{"compound": "Ag1 Ni1 Ru2", "space_group": "P4mm", "method": "MACE-MPA-0 (machine-learned potential)", "frequency of the lowest Γ-point optical mode (negative values denote imaginary frequencies) [1/cm]": 84.18}
{"compound": "SrCu2O2", "space_group": "I41/amd", "method": "B3PW91", "calculated band gap Eg [eV]": 3.54, "measured": "band gap = 3.2 eV (p-type)"}
{"compound": "I6 Li1 Mg2 Na1", "space_group": "Cm", "method": "r2SCAN+D3(BJ)", "CBM effective mass [m_e]": 0.32}
{"compound": "Au1 In1 Pd1", "space_group": "C2/m", "method": "MACE-MPA-0 (machine-learned potential)", "remark": "without LO-TO splitting", "maximum zone-center phonon frequency (no LO-TO splitting) [1/cm]": 147}